Simulation summary

crystal & symmetry & theory & result \\
\hline
cubic AlIn$_3$P$_4$ & P$\bar{4}$3m & ensemble Monte Carlo (on r²SCAN's valleys corrected by HSE06) & percentage fall in electron velocity from its maximum on doubling the field at 600 K 26 %; electron v$_d$,max (600 K) 1.057 10⁷ cm/s; electric field to reach 90% of the maximum electron drift velocity at 600 K 18 kV/cm; electron mobility parallel to the electric field at 600 K (Monte Carlo) 690 cm² V⁻¹ s⁻¹; threshold field E$_{th}$ for peak electron velocity at 600 K 27 kV/cm; electron ⟨E⟩ at 100 kV/cm, 600 K 0.520 eV \\
AlGeP & P3m1 & ensemble Monte Carlo (on r²SCAN's valleys corrected by HSE06) & percentage fall in electron velocity from its maximum on doubling the field at 600 K 10 %; electron v$_d$,max (600 K) 0.665 10⁷ cm/s; electric field to reach 90% of the maximum electron drift velocity at 600 K 91 kV/cm; electron mobility parallel to the electric field at 600 K (Monte Carlo) 110 cm² V⁻¹ s⁻¹; electron ⟨E⟩ at 100 kV/cm, 600 K 0.152 eV; average electron velocity over the first 50 nm at 100 kV/cm and 600 K 0.63 10⁷ cm/s \\